Simulation summary

* gaseous Zr(OMe)4(NCMe), name: (acetonitrile)tetramethoxozirconium: ωB97M-V//ωB97X-D3(BJ) N 2p share of the extra electron's orbital in the rearranged anion 37 %, C 2p share of the extra electron's orbital in the rearranged anion 27 %, Zr 4d share of the extra electron's orbital in the rearranged anion 9 %, C 2s share of the extra electron's orbital in the rearranged anion 9 %, O 2p share of the extra electron's orbital in the rearranged anion 5 %, H 1s share of the extra electron's orbital in the rearranged anion 4 %